Calculated properties

Q: What does r2SCAN meta-GGA give for orthorhombic Ge5 Ti4 W2 (space group Ibam)?
A: The product of resistivity and electron mean free path along the least favourable axis is 37.8 ×10⁻¹⁶ Ω m².

Task: estimate the r2SCAN meta-GGA result for Ni6CuAl3 (space group P21/m).
Answer: product of resistivity and electron mean free path along the least favourable axis 21.1 ×10⁻¹⁶ Ω m²

Task: estimate the r2SCAN meta-GGA result for orthorhombic Ge3 La1 Mn1 (space group Cmmm).
Answer: product of resistivity and electron mean free path along the least favourable axis 109 ×10⁻¹⁶ Ω m²

Q: What does r2SCAN meta-GGA give for tetragonal Cu1 Pt1 Ti2 (space group P4/mmm)?
A: The product of resistivity and electron mean free path along the least favourable axis is 8.90 ×10⁻¹⁶ Ω m².

Task: estimate the r2SCAN meta-GGA result for tetragonal Ba1 Ga2 Zn2 (space group P4/nmm).
Answer: product of resistivity and electron mean free path along the least favourable axis 19.9 ×10⁻¹⁶ Ω m²

Q: What does r2SCAN meta-GGA give for tetragonal Nb2 V1 Zn1 (space group P4/mmm)?
A: The product of resistivity and electron mean free path along the least favourable axis is 11.8 ×10⁻¹⁶ Ω m².

Task: estimate the r2SCAN meta-GGA result for rhombohedral Ag1 Al2 Ba1 (space group R$\bar{3}$m).
Answer: product of resistivity and electron mean free path along the least favourable axis 34.3 ×10⁻¹⁶ Ω m² and degree of spin polarization of the current -9 %

Task: estimate the r2SCAN meta-GGA result for tetragonal B4 Ni4 Sr1 (space group P4$_2$/n).
Answer: product of resistivity and electron mean free path along the least favourable axis 16.9 ×10⁻¹⁶ Ω m²

Task: estimate the r2SCAN meta-GGA result for tetragonal Ag3 Mg2 (space group I4/mmm).
Answer: product of resistivity and electron mean free path along the least favourable axis 10.8 ×10⁻¹⁶ Ω m²

Q: What does r2SCAN meta-GGA give for tetragonal Au1 Pd1 Sn2 Sr1 (space group P4/nmm)?
A: The product of resistivity and electron mean free path along the least favourable axis is 23.2 ×10⁻¹⁶ Ω m².

Task: estimate the r2SCAN meta-GGA result for orthorhombic Mg1 Pr1 Rh1 (space group Pnma).
Answer: product of resistivity and electron mean free path along the least favourable axis 30.2 ×10⁻¹⁶ Ω m²

Task: estimate the r2SCAN meta-GGA result for tetragonal Ca1 Ni2 P2 (space group P4/nmm).
Answer: product of resistivity and electron mean free path along the least favourable axis 20.1 ×10⁻¹⁶ Ω m²

Task: estimate the r2SCAN meta-GGA result for monoclinic Hf1 N6 Y3 Zr2 (space group C2/m).
Answer: product of resistivity and electron mean free path along the least favourable axis 13.3 ×10⁻¹⁶ Ω m²

Q: What does r2SCAN+rVV10 give for tetragonal Au1 Bi2 La1 (space group P4/nmm)?
A: The product of resistivity and electron mean free path along the least favourable axis is 38.5 ×10⁻¹⁶ Ω m².

Q: What does r2SCAN meta-GGA give for orthorhombic Ge1 Lu1 Pt1 (space group Pnma)?
A: The product of resistivity and electron mean free path along the least favourable axis is 28.5 ×10⁻¹⁶ Ω m².

Task: estimate the r2SCAN meta-GGA result for orthorhombic Ag3 Mg1 Sr2 (space group Fmmm).
Answer: product of resistivity and electron mean free path along the least favourable axis 20.3 ×10⁻¹⁶ Ω m²